With hybrid DFT (HSE06), we obtain for CaMg<sub>5</sub>Se<sub>6</sub> (calcium magnesium selenide) in C2/m an E<sub>form</sub> of -1.5 eV atom⁻¹. With BEEF-vdW, we obtain for Au<sub>6</sub>InGe (gold indium germanide) in I4/mmm an E<sub>form</sub> of 0.0 eV atom⁻¹. With DFT (PBEsol), we obtain for Mg3LiAg2 in P4/mmm an E<sub>form</sub> of -0.2 eV atom⁻¹. With DFT (r2SCAN), we obtain for Cd<sub>2</sub>GeSe<sub>4</sub> in P1 an E<sub>form</sub> of -0.5 eV atom⁻¹. Calculations on Ti6Cr5Al in Immm with SevenNet-0 (machine-learned potential) yield an E<sub>form</sub> of -0.2 eV atom⁻¹. Calculations on LaPdAl intermetallic in C2/m with MACE-MPA-0 (machine-learned potential) yield an E<sub>form</sub> of -0.8 eV atom⁻¹. With SevenNet-l3i5 (machine-learned potential), we obtain for Ir<sub>3</sub>CuAl<sub>4</sub> intermetallic in I4/mmm (I4/mmm chemical order, 42% hetero-pairs) an E<sub>form</sub> of -0.8 eV atom⁻¹. With PET-MAD-S 1.6 (machine-learned potential), we obtain for LiAg<sub>2</sub>BiCl<sub>6</sub> (lithium silver bismuth chloride) in R3 an E<sub>form</sub> of -1.1 eV atom⁻¹. Calculations on Ag<sub>2</sub>Sn<sub>2</sub>Te<sub>3</sub> (silver tin telluride) in P2<sub>1</sub>/c with DFT (r2SCAN) (remark: doubtful: it includes the strain energy of another functional's geometry) yield an E<sub>form</sub> of -0.1 eV atom⁻¹. With DFT (r2SCAN), we obtain for Ni<sub>2</sub>CuSn intermetallic in Pmmn an E<sub>form</sub> of -0.1 eV atom⁻¹. Calculations on In3AsS3 in Cm with MS2 (remark: doubtful: it includes the strain energy of another functional's geometry) yield an E<sub>form</sub> of -0.5 eV atom⁻¹. With DFT (r2SCAN), we obtain for Mg2La2Pt3 in R-3m an E<sub>form</sub> of -0.9 eV atom⁻¹. With DFT (PBEsol), we obtain for BaAg<sub>2</sub>MnO<sub>4</sub> (barium silver manganese oxide) in I222 an E<sub>form</sub> of -1.3 eV atom⁻¹. Calculations on Cu<sub>4</sub>SnO<sub>5</sub> (copper tin oxide) in I4/m with DFT (PBEsol) yield an E<sub>form</sub> of -0.7 eV atom⁻¹. Calculations on Sc<sub>2</sub>InSe (scandium indium selenide) in R3m with DFT (PBEsol) yield an E<sub>form</sub> of -1.0 eV atom⁻¹. Calculations on TlAlO<sub>2</sub> (thallium aluminum oxide) in Ima2 with DFT (r2SCAN) yield an E<sub>form</sub> of -2.4 eV atom⁻¹.